Task: estimate the r2SCAN ΔSCF on r2SCAN+rVV10 geometries result for a surface Hf atom (bonded to 6 O, and to Cl of the adsorbate; 1.3 Å below the adsorbate-free surface's top heavy atom; one of 4 alike) beside reacted SiMeCl3 (split into CH3Cl2Si (on Hf and O) and Cl (on Hf)) on bare monoclinic HfO2(-111) (coverage 0.76 per nm²) (remark: its lab check passed, but had no case like this; its calibration, in a metal, may not carry over; other products may be lower; less sure for a transition metal in a compound).
Answer: Hf 4f7/2 BE (vs. E_vac of the adsorbate-free surface, one-point calibration to experiment) 21.71 eV